- ordered Zn0.5Cd0.5Se0.5Te0.25S0.25 (P1, No. 1): HSE06 volume 26.4 Å³ per atom
- Ag1 Ga1 Mg2 Te4 (I-42m, No. 121), +3% axial strain in the [001] direction: LDA volume 30.9 Å³ per atom
- ordered Zn0.5Hg0.5Se (Cm, No. 8): r2SCAN density 6.803 g/cm³, mean distance to the nearest neighbour 2.508 Å, lattice constant a 13.84 Å, lattice constant b 4.158 Å, lattice constant c 7.290 Å, β of the conventional cell 99.51 °
- Nb2 S3 V1 (R32, No. 155): HSE06 (remark: doubtful: it includes the strain energy of another functional's geometry) energy of formation -0.99 eV per atom
- Ag1 In3 La2 (P3m1, No. 156), pressure: 4.5 GPa: r2SCAN change in volume -6.662 %
- ordered W0.75Mo0.25 (Cmmm, No. 65): HSE06 (remark: without LO-TO splitting) top optical phonon 251 cm⁻¹
- As1 Bi3 Se3 Te3 (R3m, No. 160): rVV10 theoretical band gap 0.17 eV
- Hf1 Pt1 Zn1 (P-62m, No. 189): BLYP theoretical band gap 0.00 eV
- O6 Sn1 Ti2 (P-31m, No. 162): TASK mean electron mass 0.91 electron masses
- tristrontium dibismuthide (Sr3Bi2) (R-3, No. 148): PBEsol shear modulus (Hill average) 17.14 GPa, Young's modulus (Hill average) 42.91 GPa, elastic constant C11 56.91 GPa, elastic constant C12 22.44 GPa, elastic constant C13 14.86 GPa, elastic constant C33 44.48 GPa
- AlBN2 (P-4m2): LDA theoretical band gap 2.46 eV
- Ga2 Mg1 Te4 (P-42m, No. 111): PBEsol+D3 volume 30.9 Å³ per atom